- F⁻ production by DEA to gas-phase FeOF with FeO as the neutral fragment: CCSD(T)//ωB97X-D3(BJ) (remark: not checked against measurements; some of this molecule's thresholds have a large triples correction; a ground state's spin is unsure) 0 K thermochemical threshold energy 1.92 eV
- bare TiN(100), C atom (bonded to 3 H and C; one of 2 alike) of intact adsorbed acetone, coverage 0.86 per nm²: r2SCAN ΔSCF on r2SCAN+rVV10 geometries (remark: not checked against measurements; the hole is probably overscreened in this small cell) core-level C 1s binding-energy shift (relative to C bonded to 3 H and C in gaseous acetone, after adding the adsorbate-free surface's work function) -3.49 eV, final-state (screening) part of the C 1s shift (relative to C bonded to 3 H and C in gaseous acetone, after adding the adsorbate-free surface's work function) -2.30 eV
- orthorhombic MoPt2Si3 in Pmc2_1, r2SCAN-optimized geometry with lattice parameters a < c < b: hybrid DFT (HSE06) ballistic conductance per unit area across the (111) plane 0.342 ×10¹⁵ S/m²
- gaseous ZrS, name: zirconium monosulfide: r2SCAN-D4//ωB97X-D3(BJ) (remark: a ground state's spin is unsure) E_el(S = 1) − E_el(S = 0) -0.12 eV